Computed values

According to PET-OMat-S (machine-learned potential), Br_Se (site 2 of 4) in AgFeGa₄Se₈ (P1, #1) (substitution level 1/16) has a ΔE_sub of -0.40 eV.
At the r2SCAN+D3(BJ) level, a sheet of ZnGeCl6 (C2) (1 layer) shows a computed band-gap energy of 3.12 eV.
At the r2SCAN+rVV10 level, a neutral Pb vacancy (site 1 of 2) in Pb2ZrTiO6 (Cm) (30-atom cell) shows a computed largest energy gap near the Fermi level of 3.097 eV and a computed HOMO-LUMO energy gap ΔE_HL of 0.000 eV.
At the r2SCAN+rVV10 level, V_N⁰ in CoC₂N₂S₂ (C2/m, #12) (28-atom supercell) (remark: doubtful) shows a total spin moment m_s of the cell of 4.999 Bohr magnetons and a largest single-site spin moment (m_max) of 1.785 Bohr magnetons.
According to MACE-MPA-0 (machine-learned potential), a neutral Sb vacancy in PbSb2O6-type SrSb2O6 (P-31m) (27-atom cell, from the pure elements) has a formation energy of 13.43 eV.
According to PBEsol, Ag₄PdCuSn₂ (Pm, #6) has a lattice parameter a of 4.995 angstrom, a cell length b of 4.632 angstrom and a c lattice constant of 5.872 angstrom.
At the PBE level, the (100) surface of In3Ga2PAs4 (Imm2) (4.2 Å film) shows a conduction band minimum below the vacuum level of 3.89 eV.
According to PET-OMat-S (machine-learned potential), V_N⁰ (site 8 of 8) in GeSi₅N₈ (Pm, #6) (28-atom cell, chemical potentials of the pure elements) has a formation energy of 4.99 eV.
At the PBEsol level, CoAg (P6̄m2, #187) (remark: without LO-TO splitting) shows an ω_max(Γ) of 229 cm-1.
According to PBE+D3, V_Ga⁰ (6-fold site) in GaAlO₃ (R3, #146) (40-atom cell, chemical potentials of the pure elements) (remark: doubtful: it includes the strain energy of another functional's geometry) has a formation energy of 9.62 eV.
According to PBE, Sn_Mg in Li₂Mg (Cmcm, #63) (substitution level 1/12) has a DOS near E_F (about ±0.4 eV) of 0.446 states/eV per atom.
According to PBE+D3(BJ), As₄S₂Se₂BrCl₃ (Pm, #6) has a ΔH_f of -0.44 eV per atom.